We ran PBE0-D3(BJ)//ωB97X-D3(BJ) on the reactant complex of the gas-phase reaction Al(CH3CH(CH3)O)(CH3)2 + cyclo[OSiH2OSiH2OSiH2] → Al(OSiH2OSiH2OSiH2CH3)(CH3CH(CH3)O)(CH3) (singlet; second reactant: a molecular model of a siloxane ring of three Si; surface modeled: silica) (remark: not checked against measurements) and found that its enthalpy at 298 K with respect to the infinitely separated reactants is -97.9 kJ mol⁻¹.

When the Ni interstitial (Niᵢ) in wurtzite CdSe is calculated with r²SCAN+rVV10, the dNN(Ni–Se) at q = +2 is 2.40 Å and the dNN(Ni–Se) at q = +1 is 2.32 Å.

When an O atom (bonded to 1 Ga and 3 Zn; 3.87 Å from the defect) at interstitial H (charge +1; as a hydroxyl; nearest metals Ga at 2.4 Å, Zn at 2.5 Å, Zn at 2.6 Å, Zn at 2.8 Å and Ga at 2.9 Å) in In-Ga-Zn oxide (amorphous, 1:1:2 metal atomic ratio) is calculated with HSE06 on r²SCAN geometries (remark: such values missed their lab check; a learned potential made the glass), the ¹⁷O quadrupole coupling C_Q (eQV_zz/h) is -3.24 MHz.

We ran HSE06 (partly with r²SCAN force constants) + T-matrix and Boltzmann transport on a vanadium-on-In substitution in c-In₂O₃ (+2 charge state on the C2 indium site, excluding phonon scattering by free carriers) (remark: the same calculation in r2SCAN missed its lab check on dopants that give free carriers; the defect's scattering is probably a little low) and found that its lattice thermal conductivity at 300 K for a defect concentration of 1 × 10¹⁷ cm⁻³ is 12.8 W m-1 K-1, its lattice thermal conductivity κL (300 K, 1e18 defects/cm³) is 12.7 W m-1 K-1, its kL (300 K, defect conc. 1e19 cm⁻³) is 12.4 W m-1 K-1, its κph (T = 300 K, N_def = 1 × 10²⁰ cm⁻³) is 10.4 W m-1 K-1 and its lattice thermal conductivity at 300 K for a defect concentration of 1 × 10²¹ cm⁻³ is 6.11 W m-1 K-1.

When gaseous Ga(SiMe3)Cl2 (name: dichloro(trimethylsilyl)gallium) is calculated with binary-encounter-Bethe (BEB) theory on Hartree-Fock orbitals with an ωB97M-V threshold (remark: not checked against measurements), the electron-impact TICS at 70 eV is 20.4 Å², the electron-impact TICS at 100 eV is 19.7 Å², the electron-impact TICS at 200 eV is 15.4 Å², the electron-impact TICS at 500 eV is 9.09 Å² and the electron-impact TICS at 1000 eV is 5.55 Å².

We ran PBEsol + Boltzmann transport with a constant mean free path on L10 TiIr (r²SCAN geometry) (remark: not checked against measurements; the lattice has imaginary phonons at 295 K in one or more functionals) and found that its transverse orbital magnetoresistance Δρ/ρ at Bλ = 100 T nm (averaged over three axes) is 0.51 %, its transverse orbital magnetoresistance Δρ/ρ at Bλ = 1000 T nm (averaged over three axes) is 19 %, its three-axis-averaged longitudinal orbital magnetoresistance at Bλ = 100 T·nm is 0.17 % and its three-axis-averaged longitudinal orbital magnetoresistance at Bλ = 1000 T·nm is 4.4 %.

When wurtzite AlN alloyed with Zn and Zr at 8.33% and 8.33% of the cation sites, respectively ((0001) film, εxx = εyy = 0%, single SQS cell (Al₄₀Zn₄Zr₄N₄₈), single ferroelectric domain) is calculated with DFT (LDA) (remark: not checked against measurements), the second-order elastic constant C11 is 351 GPa, the second-order elastic constant C12 is 148 GPa, the second-order elastic constant C13 is 122 GPa, the second-order elastic constant C33 is 310 GPa and the second-order elastic constant C44 is 99 GPa.

When the gas-phase reaction Pt(MeCp)Me3 → PtMe3 + MeCp is calculated with a collision-limit estimate on r²SCAN-D4//PBE0-D3(BJ) (remark: not checked against measurements), the upper-bound log10 k(p→∞) at 200 °C, with k in s⁻¹ is -9.3, the upper-bound log10 k(p→∞) at 300 °C, with k in s⁻¹ is -4.0 and the upper-bound log10 k(p→∞) at 400 °C, with k in s⁻¹ is -0.3.

When the NHNH/Rh(211) adsorption system is calculated with detailed balance with unit sticking on optB88-vdW//rev-vdW-DF2 (remark: the same calculation in rev-vdW-DF2 missed its lab check on binding energies), the log10 of the desorption rate constant in s⁻¹ at 200 °C is -8.3, the log10 of the desorption rate constant in s⁻¹ at 300 °C is -3.8 and the log10 of the desorption rate constant in s⁻¹ at 400 °C is -0.6.

When TiF4 [Pnma] is calculated with RPBE//rev-vdW-DF2 (remark: not checked against measurements; has imaginary modes), the ΔHf(298 K) from Ti(s) and F₂(g, 1 bar), harmonic approximation is -3.250 eV per atom.

We ran DFT-PBEsol on HfO₂:Y,Si (P21/c monoclinic), Y on 6.25% and Si on 3.12% of cation sites, compensating vacancies on 1.56% of O sites (fully relaxed, single Hf₂₉Y₂SiO₆₃ SQS) (remark: not checked against measurements) and found that its relative energy (polar Pca2_1 phase = 0) is -47.5 meV per formula unit.

We ran RPBE//rev-vdW-DF2 on the reaction (EtCp)* → cyclo[C(CHCH3)CHCHCHCH]* + H* on Al/Ir-terminated IrAl(110) (remark: not checked against measurements) and found that its ΔE_rxn (species adsorbed separately) is -0.27 eV.